Simulation summary

RPBE on r2SCAN geometries gives a Cd-for-Nb substitution in niobium trialuminide [I4/mmm] (chemical potentials bounded by the elemental phases or spontaneous vacancy formation, competing compounds not considered) (remark: not checked against measurements) a solution energy (Nb-rich, Cd from bulk Cd) of 3.37 eV and a solution energy (Al-rich, Cd from bulk Cd) of 1.70 eV.

r²SCAN gives interstitially incorporated Co in amorphous GeO2 (defect charge +1, E_F at mid-gap, mean over cells (lowest-energy site in each)) (remark: not checked against measurements; a learned potential made the glass) a solution energy (against bulk Co) of 0.60 eV and a solution energy (against a free Co atom) of -4.03 eV.

RPBE on rescaled r2SCAN geometries gives one C atom captured by the Nb monovacancy in diniobium nitride [P-31m] (C coordination: 5 Nb + 2 N, incl. E_f(V_Nb) vs. elemental Nb, C source: CH4, H2 released) (remark: not checked against measurements; a site further from the vacancy may bind it more) a solution energy (without zero-point energy) of 3.68 eV and a solution energy (with zero-point energy from r2SCAN) of 3.14 eV.

r²SCAN gives a Cr-for-Ni substitution in nickel monosilicide [Pnma] (remark: not checked against measurements) a solution energy (against bulk Cr and bulk Ni) of 1.31 eV.

DD-PBE0 on r2SCAN geometries predicts that an extra Ru atom in amorphous MgAl2O4 (charge +2, Fermi level at mid-gap, mean over cells' lowest sites) (remark: not checked against measurements; a learned potential made the glass) has a solution energy (against a free Ru atom) of -2.40 eV.

r2SCAN+rVV10 on r2SCAN geometries predicts that an extra Ir atom in amorphous Si2N2O (charge +3, Fermi level at mid-gap, mean over cells' lowest sites) (remark: not checked against measurements; a learned potential made the glass; the guest binds to a flaw of the glass in some cells) has a solution energy (against bulk Ir) of 8.66 eV and a solution energy (against a free Ir atom) of 1.08 eV.

RPBE on rescaled r2SCAN geometries predicts that one F atom captured by the Ta monovacancy in Ta4N5 [I4/m] (F coordination: 2 Ta + 3 N, incl. E_f of the Ta vacancy, μ_F from F2(g), μ_Ta from elemental Ta) (remark: not checked against measurements) has a solution energy (without zero-point energy) of 1.55 eV and a solution energy (with zero-point energy from r2SCAN) of 1.59 eV.

PBEsol on r2SCAN geometries predicts that Sc on Al's site in NiAl [Pm-3m] (remark: not checked against measurements) has a solution energy (against bulk Sc and bulk Al) of 0.53 eV.

PBEsol on r2SCAN geometries predicts that Hf on Ni's site in Ni2Al3 [P-3m1] (rich limits set by the pure elements or spontaneous vacancies, ignoring other compounds) (remark: not checked against measurements; may not be converged with the cell's size) has a solution energy (Ni-rich, Hf from bulk Hf) of 3.95 eV and a solution energy (Al-rich, Hf from bulk Hf) of 2.39 eV.

optB86b-vdW on r2SCAN geometries gives an Y-for-Ti substitution in pentatitanium trisilicide [P63/mcm] (lowest-energy inequivalent site) (remark: not checked against measurements) a solution energy (against bulk Y and bulk Ti) of 0.74 eV.

PBEsol on r2SCAN geometries gives a Bi-for-C substitution in tantalum hemicarbide [P-3m1] (remark: not checked against measurements) a solution energy (against bulk Bi and diamond) of 10.74 eV.

PBEsol on r2SCAN geometries predicts that a Sn-for-Ir substitution in iridium monosilicide [Pnma] (remark: not checked against measurements) has a solution energy (against bulk Sn and bulk Ir) of 2.32 eV.